Calculated properties

According to r2SCAN+rVV10, the etch step (*O)SiF3 + FNO(g) → *ONO + SiF4(g) (FNO breaking the last Si-O back bond; once the site has reacted with 2 HF) on SiO₂ (amorphous, F coverage 4.1 nm⁻²) (Si center with bond distances of 1.56, 1.57 and 1.57 Å to F and 1.60 Å to O before reaction, 1.60 Å bond cleaved, 1.45 nm² simulation cell) (remark: one patch of a glass that a learned potential made; one site of one small amorphous model; the surface is metastable, as it has a lower form) has a newly formed O–N bond distance in the product state of 1.61 angstrom.
According to r2SCAN+rVV10, one Sc atom on suspended single-layer 1H-WSe₂ with one O substituting for Se on the upper side (adsorption geometry, approach from the underside) (remark: this method missed its lab check) has a vertical displacement from the sheet midplane, upward positive of -3.53 angstrom.
According to ωB97M-V//ωB97X-D3(BJ), gaseous NbCl4(OiPr) (name: tetrachloro(isopropoxo)niobium) (remark: the ion is at best metastable) has a cation relaxation energy (E_relaxed − E_neutral geometry) of -1.03 eV.
At the RPBE//rev-vdW-DF2 level, Ru(Me-amd)(CO)2 adsorbed on Ru(10-15) precovered with 23.6 B per nm² (1.69 nm² cell, Me-amd: N,N'-dimethylacetamidinate) (remark: the same calculation in rev-vdW-DF2 missed its lab check on clean surfaces; the search may have missed a lower arrangement of the layer) shows a formation energy w.r.t. Ru(s) + CH₄(g) + NH₃(g) + H₂O(g) + H₂(g) of 7.32 eV.
At the DFT (r2SCAN) level, rhenium-doped R3m InGaZnO₄ with a dopant concentration of 1.4×10²¹ cm⁻³ (11.1% of the zinc sites) (crystal with Ga and Zn in different layers, neutral dopants repeated periodically, lattice constants of the undoped crystal (r2SCAN), site symmetry 1, SOC excluded) (remark: not checked against measurements; another form is close in energy, and other methods may prefer it) shows a mean position of the majority-spin Re d resonance in the conduction band with respect to the valence band top of 2.15 eV, a lower band edge of the majority-channel Re d resonance in the conduction band with respect to the VBM of 1.94 eV, a majority-spin Re d band top in the conduction band, referenced to the valence band maximum of 2.34 eV, a percent occupancy of the majority-spin Re d resonant level in the conduction band of 100 % and a fraction on Re of the Re d level in the majority-spin conduction band of 60 %.
According to r2SCAN-D4//ωB97X-D3(BJ), gaseous AuCl (name: gold monochloride) has an adiabatic electron affinity (EA_a) of 2.27 eV.
According to PBEsol on HSE06 geometries, the B-C pair (B_N–C_N) in hexagonal boron nitride (at the measured lattice, charge 0, spin 1/2, about C1 symmetry, nucleus: N with 3 B at 1.47 to 1.48 Å, 2.76 Å from the atom with the most spin) (remark: the sign means little, as η is near 1) has a ¹⁴N NQCC of -0.25 MHz.
According to hybrid DFT (HSE06), the Be-F pair (Be_Si–F_C) in 4H-silicon carbide (4H polytype, charge 0, spin 1/2, on the hexagonal site of Si and the quasi-cubic site of C, about C1 symmetry, nucleus: Si with 4 C at 1.88 to 1.89 Å, 2.91 Å from the atom with the most spin) (remark: this charge is never the stable one) has a Voronoi atomic spin population ρ of 0.024 electrons, a s-orbital spin population in the atom's PAW sphere of 0.004 electrons, a net p-electron spin within the atom's projector augmented-wave sphere of 0.004 electrons and a d contribution to the site's PAW-sphere spin magnetisation of 0.006 electrons.
At the r2SCAN-D4/SMD//B3LYP-D4 level, hydrolysis by water of the Si-Si bond of SiH₃-SiH₃ in aqueous solution (cluster model of silicon) (microsolvated by 4 additional waters, in pure water, associative channel) (remark: this method missed its lab check; in ωB97M-V/SMD it lies below a neighboring minimum, so is no barrier from that side) shows a Gibbs free energy of the first transition state (Si-O bond formation and 2 H transfers) relative to the separated reactants at 25 °C of 98.0 kJ/mol.
According to r2SCAN+rVV10//rev-vdW-DF2, CH3O adsorbed on Mo(321) precovered with 1.2 PhEt per nm² (1.67 nm² cell, PhEt: ethylbenzene) (remark: the same calculation in rev-vdW-DF2 missed its lab check on clean surfaces) has a reaction energy to form it from the gases CH₄, H₂O and H₂ of -0.86 eV.
At the HSE06-D3(BJ)//r2SCAN+rVV10 with a ωB97M-V cluster correction level, the etch step (*Ge)GeF3 + HF(g) + NH3(g) → *GeH + GeF4(g) + NH3(g) (HF breaking the last Ge-Ge back bond, with NH3 as the proton's relay; once the site has reacted with 2 HF) on H-terminated Ge(111) (one H per surface Ge atom) (simulation cell of 1.25 nm²) (remark: not checked against measurements; may include the relief of strain in an etched pit) shows a ΣE(isolated products) − ΣE(isolated reactants) of 0.12 eV, a reaction energy ΔEr (free reactants to adsorbed products, desorption excluded) of -0.36 eV and an energy to remove the two co-adsorbed product molecules to the gas phase of 0.48 eV.
According to harmonic transition-state theory on rev-vdW-DF2, the SiHCl₃* → SiHCl₂* + Cl* step on Si-terminated CoSi₂(111) at a CH₂CHCH₂ precoverage of 6.3 nm⁻² (in-plane cell area 1.12 nm²) (remark: this method missed its lab check on clean surfaces' barriers; the surface itself rearranges; the search may have missed a lower arrangement of the layer; the barrier may be too low, as DFT didn't follow the whole path) has a log10(k1/s⁻¹), forward step, T = 200 °C of -24.4, a log10(k1/s⁻¹), forward step, T = 300 °C of -18.0, a log10(k1/s⁻¹), forward step, T = 400 °C of -13.5 and a log10 of the reactive sticking coefficient at 300 °C, neglecting site blocking by the layer of -30.6.